Calculated properties

[DFT-PBEsol] LuAg2 in I4/mmm, r2SCAN structure: ballistic conductance per unit area across the (001) plane = 0.436 ×10¹⁵ S/m², ballistic conductance per unit area across the (100) plane = 0.463 ×10¹⁵ S/m², ballistic conductance per unit area across the (110) plane = 0.499 ×10¹⁵ S/m², ballistic conductance per unit area across the (101) plane = 0.473 ×10¹⁵ S/m², ballistic conductance per unit area across the (111) plane = 0.491 ×10¹⁵ S/m²
[r²SCAN+rVV10] wurtzite Al0.67Sc0.33N co-doped with Ca (2.08% of cation sites) and Ti (2.08% of cation sites), stress-free, one quasi-random Al30Sc16TiCaN48 cell, single domain (remark: not checked against measurements): e33 = 2.63 C/m², e31 = -0.70 C/m², e15 = -0.25 C/m², e31,f piezoelectric coefficient of a substrate-clamped film = -2.48 C/m²
[PBEsol + Boltzmann transport with electron-phonon scattering] B2 YIn in Pm-3m (remark: the same calculation in r2SCAN missed its lab check): intrinsic (phonon-limited) resistivity ρ at 295 K = 27.8 μΩ cm, electron mean free path at 295 K, ρλ/ρph = 8.40 nm
[transition-state theory on HSE06-D3(BJ)//r²SCAN+rVV10] amorphous Si3N4 surface with 4.3 NH2 nm⁻² and 4.3 NH nm⁻², reaction [C2H3O2]* + HfCpCl3 → Cl* + [C2H3O2]Hf(C5H5)Cl2 (HfCpCl3 = trichloro(cyclopentadienyl)hafnium) at a full inhibitor layer of acetic acid (bound by AcOH + NH2* → C2H3O2* + NH3; 4.3 per nm²), 1.16 nm² cell, gas at 10 Pa (remark: not checked against measurements; from a constrained structure, not a true saddle; its edge-sharing tetrahedra may be unusually reactive; one patch of a glass that a learned potential made; the slab has a lower form; the true top may be higher; with estimated vibrations): Arrhenius activation energy for reaction from the adsorbed state (250 °C) = 1.42 eV, lg(k/s⁻¹) for the reaction starting from the adsorbed state, 250 °C = -0.6, log10 of the reactive uptake coefficient at 250 °C = -11.6
[DFT-PBEsol] rutile TiO2 with 1 Sr for Ti and 2 interstitial H in 8 formula units, lowest arrangement found, stress-free, space group Cm, the ideal rutile cell's axes a ≤ b (remark: the same calculation in r2SCAN+rVV10 missed its lab check; the rutile cell is partly reconstructed; functionals disagree on how polar it is; undoped rutile TiO2 comes out much too soft): soft-mode frequency along the a axis = 61 cm⁻¹, frequency of the soft mode polarized along b = 90 cm⁻¹, soft-mode wavenumber along c = 223 cm⁻¹, fraction of the a-axis ionic permittivity due to the soft mode = 0.16, b-axis soft-mode contribution normalized to the b-axis ionic dielectric constant = 0.11, relative contribution of the soft mode to the lattice dielectric constant along c = 0.14
[transition-state theory on optB88-vdW//r²SCAN+rVV10 (no better than guessing on published processes)] clean Mo(110) vs. β-Si3N4(0001) bearing 6.0 OH/nm² and 6.0 NH/nm², initial uptake of MoCl5 after the inhibitor aniline (100 Pa; a layer with a one-molecule gap in each cell wherever it stays), precursor at 10 Pa (remark: r2SCAN+rVV10 missed its lab check on sticking probabilities; first steps on ideal surfaces, not a film's selectivity; the slab has a lower form; this approach missed its lab check on selectivity; uptake on Mo(110) may be too high; uptake on hydroxylated Si3N4 may be too high): orders of magnitude in uptake-rate ratio, Mo(110) over hydroxylated Si3N4, at 400 °C = 4.2, orders of magnitude in uptake-rate ratio, Mo(110) over hydroxylated Si3N4, at 550 °C = 4.2
[rev-vdW-DF2] COOH(ads) → CO(ads) + OH(ads) on Ru(10-11) (remark: this method missed its lab check): barrier height from the adsorbed reactant to the transition state = 0.55 eV
[DFT (LDA)] antipolar orthorhombic (Pbca) ZrO2 doped with 6.25 cat.% Si, clamped to the polar phase's (001) plane at +1% biaxial strain, in its own lowest orientation, one quasi-random Zr30Si2O64 cell (remark: not checked against measurements): energy difference ΔE w.r.t. the monoclinic (m) film = 61.2 meV per formula unit
[LAK on r²SCAN geometries] amorphous-phase InGaZnO4, O atom (bonded to 1 In and 2 Ga; 3.20 Å from the defect) at an O vacancy holding one H (charge -1; as H on metal; the missing O was bonded to 2 In and 1 Ga; nearest metals Ga at 2.1 Å, Ga at 2.3 Å, In at 2.6 Å, In at 2.8 Å and In at 3.5 Å) (remark: such values missed their lab check; a learned potential made the glass; it may ionize in a larger cell; metals trap two of the electrons, and in HSE06 such forms are almost never as stable as charge +1): oxygen-17 quadrupolar coupling C_Q = 3.70 MHz
[DFT (LDA)] B-doped wurtzite AlN with B on 8.33% of cation sites, (0001) film at -3% biaxial strain, one quasi-random Al44B4N48 cell, uniform polarization reversal through the layered hexagonal structure (remark: not checked against measurements): ferroelectric switching barrier = 592.3 meV per formula unit, energy difference between the reversed and initial states at fixed dopant positions = 0.0 meV per formula unit
[ωB97M-V/C-PCM//B3LYP-D4] the aqueous oxidation of the Ge-Te bond of GeH2(OH)-TeGeH3 (a cluster model of GeTe) by Br2, 3 further explicit waters, etchant at 1 mol/L, multistep oxidation (remark: this method missed its lab check; the change with temperature is unreliable; rough, as its top isn't a saddle): lg(k/s⁻¹) per bond from Eyring theory at 80 °C and c(etchant) = 1 mol/L = 3.1
[r²SCAN+rVV10] 4H-SiC(0001), with one OH on each top Si atom, reaction Mo(CO)6 → Mo(CO)5* + CO, 0.98 nm² cell (remark: this method missed its lab check on barriers; on the hexagonally stacked one of this polytype's two terraces): activation energy from the adsorbed state = 1.49 eV, transition-state energy relative to the separated reactants = 1.07 eV
[DFT (r2SCAN)] amorphous In-Ga-Zn oxide (In:Ga:Zn = 10:1:1), O atom (bonded to 3 In and 1 Zn; 3.63 Å from the defect) at interstitial H (charge -1; as a hydroxyl; nearest metals In at 2.5 Å, In at 2.8 Å, In at 2.8 Å, Ga at 2.8 Å and Zn at 2.9 Å) (remark: not checked against measurements; a learned potential made the glass; it may ionize in a larger cell; metals trap two of the electrons, and in HSE06 such forms are almost never as stable as charge +1; includes a lasting rearrangement of the glass; without the cell's charged background, about 0.2 eV higher per unit of positive charge; with the core hole its sign may differ): initial-state O 1s core-level binding energy shift relative to the O average in the defect-free film = 0.06 eV, change in the atom's initial-state O 1s binding energy on introducing the defect = 0.03 eV
[r²SCAN+rVV10//rev-vdW-DF2] dissociation of adsorbed MoO2Br2 into adsorbed MoO2Br and Br on NH-precovered Mo(110) (10.7 NH per nm²), 1.12 nm² cell (remark: the same calculation in rev-vdW-DF2 missed its lab check on clean surfaces' barriers; the barrier may be far too high, as the path may not begin at the reactant's lowest pose; the saddle has no imaginary mode on a rigid slab; the layer rearranges into a higher form than its reference, and a lower one may exist): ETS relative to the gas-phase reactant = -2.40 eV, TS energy shift, covered minus clean surface, gas-referenced = 3.34 eV
[HSE06 ΔSCF on r²SCAN+rVV10 geometries] (0001)-oriented wurtzite-phase ZnO, surface-hydroxylated to 5.6 bridging OH groups/nm², surface Zn atom (bonded to 4 O; 1.2 Å below the adsorbate-free surface's top heavy atom; one of 2 alike) beside the adsorbed product of the step OH* + aniline → NHPh* + H2O, coverage 0.92 per nm² (remark: the slab has an unscreened polarization field; the slab's own field lowers the top's lines by roughly 0.2 eV against the substrate's; the product may have lower forms): Zn 2p3/2 BE shift from the substrate signal = 0.35 eV
[B2GP-PLYP-D3(BJ)//ωB97X-D3(BJ)] gas-phase ion-pair formation e⁻ + V(NEtMe) → V⁻ + NEtMe⁺ (rearranged) + e⁻ (remark: not checked against measurements): thermodynamic threshold energy at 0 K = 7.62 eV
[DD-r²SCAN] ordered Hf0.5Zr0.5O2 in Pc, no. 7, Mn_{Hf} center, net spin 2 μB at charge +1 and 3 μB at charge 0 (remark: the spin is unsure; may be a broken-symmetry spin state; the host also self-traps holes; such barriers missed their lab check, and real ones can be far lower): non-radiative hole-capture barrier by Marcus theory, starting from charge state 0 = 0.00 eV
[r²SCAN+rVV10] B3-type AlN with cation-site occupancies of 16.7% Zn and 16.7% Hf, stress-free, one quasi-random Al32Zn8Hf8N48 cell: ECN(Al) = 4.0, average bond length of Al = 1.899 angstrom, ECN(Hf) = 4.0, average bond length of Hf = 2.037 angstrom, ECN(Zn) = 3.9, average bond length of Zn = 2.040 angstrom
[r²SCAN on r²SCAN+rVV10 geometries] vitreous TiO2, one H2 molecule, at one cell's lowest site, centred 2.45 Å from the nearest atom of the undisturbed glass, closest contact H to O 2.14 Å (remark: not checked against measurements; a learned potential made the glass): binding energy of the dissolved species in the host (free gas as zero, negative if bound) = 0.24 eV
[harmonic transition-state theory on r²SCAN+rVV10//rev-vdW-DF2] dissociation of adsorbed AlH2(N(CH3)2) into adsorbed AlH2 and adsorbed N(CH3)2 on Al/Ni-terminated NiAl(110) (remark: the same calculation in rev-vdW-DF2 missed its lab check on barriers): log₁₀ of the forward rate constant kf (s⁻¹) at 200 °C = 1.9, log₁₀ of the forward rate constant kf (s⁻¹) at 300 °C = 3.8, log₁₀ of the forward rate constant kf (s⁻¹) at 400 °C = 5.2, base-10 logarithm of the per-site reverse rate constant in s⁻¹ at 300 °C and unit coverages = 10.9, common logarithm of the reaction probability per molecule striking the surface from the gas at 300 °C = 0.0
[DFT (r2SCAN)] β-gallium sesquioxide, Mo_{Ga} center, charge +3, on the Ga site with 4 O at 1.84 to 1.87 Å: Ga Bader charge (mean of 2 atoms, 3.4 Å from defect centre) = 1.99 e, Bader effective charge of an individual Ga atom at a distance of 3.5 Å from the defect center = 2.00 e, Bader effective charge of an individual Ga atom at a distance of 3.6 Å from the defect center = 1.99 e
[ωB97M-V//r²SCAN+rVV10] amorphous SiO2 with 4.1 OH per nm², reaction [C4H12NSi]* + Ru(chd)(CO)3 → [C4H12NSi]Ru(chd)(CO)2* + CO (Ru(chd)(CO)3 = tricarbonyl(1,3-cyclohexadiene)ruthenium) at a full inhibitor layer of bis(dimethylamino)dimethylsilane (bound by SiMe2(NMe2)2 + H* → SiC4H12N* + C2H7N; 2.1 per nm²), 1.45 nm² cell (remark: not checked against measurements; one patch of a glass that a learned potential made; the separated products may be too high; the slab has a lower form): ΔE, separated reactants → separated products = 0.40 eV
[r²SCAN+rVV10] bare Co(0001), MoCl5 adsorbed on a full inhibitor layer of 3-hexyne (bound by hexyne → C6H9* + ½ H2; 3.4 per nm²), less one molecule per cell,, 1.47 nm² cell (remark: not checked against measurements): ΔE_ads for the molecularly adsorbed state (negative = stable) = -3.25 eV
[DFT-PBEsol] polar orthorhombic (Pca21) HfO2, (001) film at +2% biaxial strain, uniform polarization reversal through the tetragonal structure (remark: not checked against measurements; the tetragonal structure is no minimum here, so the path may pass by others): ferroelectric switching barrier = 81.0 meV per formula unit, half of the polarisation reversal 2P_s along the c-axis = 47.1 μC cm⁻²
[hybrid DFT (HSE06)] zinc-blende GaAs in F-43m, Au on Ga's site: highest stable charge state = 0.00 e, lowest charge state that is stable = -2 e
[HISS] dangling bond on an N atom bonded to three Al, near the Al2O3–Al0.25Ga0.75N(0001) interface, 1.3 Å into the Al0.25Ga0.75N from interface 2, the N face, (000-1), of Al0.25Ga0.75N against Al2O3 (remark: one site in one model; shallow levels aren't counted): q(EF = E_VBM), Al0.25Ga0.75N = 1 e, favored charge state under n-type-limit conditions, EF = EC of Al0.25Ga0.75N = -1 e
[B2GP-PLYP-D3(BJ)//ωB97X-D3(BJ)] the gas-phase dissociative ionization e⁻ + AlF3(py) → AlF3 + pyridine⁺ + 2 e⁻, py: pyridine (remark: not checked against measurements): thermodynamic threshold energy at 0 K = 10.99 eV
[r²SCAN+rVV10] adsorbate-free Ge(001)-(2×1), reaction SiH4(g) → SiH3* + H* (dissociative adsorption; SiH3 goes to the P atom and H to the Ge atom) at the two atoms of one dimer (bare Ge and bare P), 2.56 nm² cell: transition-state interatomic distance of the Si–P bond made in the reaction = 2.60 angstrom, transition-state interatomic distance of the H–Ge bond made in the reaction = 1.69 angstrom, R(Si-H) in the transition-state geometry, bond broken = 1.73 angstrom, lower bound on the imaginary vibrational wavenumber of the transition state = 198 cm⁻¹
[LDA on r²SCAN geometries] Cu3Pd in Pm-3m, no. 221, slip by 1/2[1-10] on the (111) plane, between atomic planes 2.12 Å apart (remark: not checked against measurements): γus (normal and lateral relaxation) = 291 mJ/m²
[RPBE + a Boltzmann size-effect model] D019 Al3Y in P63/mmc, averaged over orientations, single crystal with fully diffuse surfaces (remark: not checked against measurements; its bulk resistivity comes from a calculation that missed its lab check): film resistivity ρ at t = 5 nm, T = 295 K = 41.5 μΩ cm, film resistivity ρ at t = 10 nm, T = 295 K = 31.4 μΩ cm, film resistivity ρ at t = 20 nm, T = 295 K = 25.9 μΩ cm, film resistivity ρ at t = 50 nm, T = 295 K = 22.6 μΩ cm
[r²SCAN+rVV10] monoclinic (P21/c) ZrO2 with Ni on 6.25% of the cation sites and compensating vacancies on 3.12% of the O sites, stress-free, one quasi-random Zr30Ni2O62 cell (remark: not checked against measurements): average high-frequency dielectric constant ε∞ = 4.83
[rev-vdW-DF2] OH-terminated α-Al2O3(0001) with 15.3 bridging OH nm⁻², band of the bend of OH bonded to two Al (one mode per cell) at the reacting site before the step O-HfCl3* + H2O → O-HfCl2(OH)* + HCl (earlier: HfCl4 binds at O-H and loses Cl as HCl), 1.4 nm² cell (remark: such values missed their lab check in r2SCAN+rVV10): harmonic frequency = 926 cm⁻¹